DFT results

* MgVAsO6 [P-31c]: r2SCAN meta-GGA principal component of the electric field gradient at the oxygen site 7.09 ×10²¹ V/m², O-site field-gradient asymmetry parameter 0.63, magnitude of CQ(O) 4.39 MHz, frequency of the uppermost O NQR line 1.23 MHz
* Ba2Ca2Bi2S [I4/mmm]: r2SCAN+rVV10 principal component of the electric field gradient at the barium site -6.82 ×10²¹ V/m², Ba-site field-gradient asymmetry parameter 0.00, magnitude of CQ(Ba) 38.9 MHz, frequency of the uppermost Ba NQR line 19.4 MHz, principal component of the electric field gradient at the calcium site -4.96 ×10²¹ V/m², Ca-site field-gradient asymmetry parameter 0.11
* BaSr2Pd [Cmcm]: r2SCAN+rVV10 principal component of the electric field gradient at the barium site 4.15 ×10²¹ V/m², Ba-site field-gradient asymmetry parameter 0.81, magnitude of CQ(Ba) 23.7 MHz, frequency of the uppermost Ba NQR line 13.1 MHz, principal component of the electric field gradient at the strontium site 2.34 ×10²¹ V/m², Sr-site field-gradient asymmetry parameter 0.32
* MgFe2Mo2O8Cl2 [C2/m]: r2SCAN+U principal component of the electric field gradient at the magnesium site 1.54 ×10²¹ V/m², Mg-site field-gradient asymmetry parameter 0.57, magnitude of CQ(Mg) 7.43 MHz, frequency of the uppermost Mg NQR line 2.11 MHz, principal component of the electric field gradient at the iron site 17.0 ×10²¹ V/m², Fe-site field-gradient asymmetry parameter 0.53